MS-B86bl run on TaNb3W3Mo (space group R3m), neutral Nb vacancy (next to 3 Mo, 6 Nb, 1 Ta and 4 W), 32-atom cell finished: D(E) averaged from about 0.4 eV below to about 0.4 eV above E_F = 0.761 states/eV per atom
DFT-PBEsol run on beta-Nb2C, lanthanum replacing niobium, on 1 of 18 sublattice sites finished: D(E) averaged from about 0.4 eV below to about 0.4 eV above E_F = 0.574 states/eV per atom
DFT-PBEsol run on Nb2Ta8C7S (space group #12), middle impurity pair finished: D(E) averaged from about 0.4 eV below to about 0.4 eV above E_F = 0.362 states/eV per atom, pair interaction energy E_int (negative values indicate attraction) = 0.103 eV
r2SCAN+SOC run on Zr2Si (space group #140), aluminum replacing zirconium, on 1 of 16 sublattice sites finished: D(E) averaged from about 0.4 eV below to about 0.4 eV above E_F = 0.565 states/eV per atom
BLYP run on V2ScBaO8 (space group #164), neutral barium self-interstitial, supercell of 36 atoms finished: D(E) averaged from about 0.4 eV below to about 0.4 eV above E_F = 0.531 states/eV per atom, spin polarization ratio near the Fermi energy = -8.18 %, net spin magnetic moment per cell = 0.640 Bohr magnetons, maximum local spin moment = 0.077 Bohr magnetons
DFT-r2SCAN run on post-perovskite IrCaO3, aluminum replacing iridium, on 1 of 6 sublattice sites finished: D(E) averaged from about 0.4 eV below to about 0.4 eV above E_F = 0.465 states/eV per atom
BEEF-vdW run on InPt4La (space group #216) finished: D(E) averaged from about 0.4 eV below to about 0.4 eV above E_F = 0.452 states/eV per atom
vdW-DF-C09 run on Zn2MgBa (space group #166), silver replacing magnesium, 12.5% Ag doping finished: D(E) averaged from about 0.4 eV below to about 0.4 eV above E_F = 0.658 states/eV per atom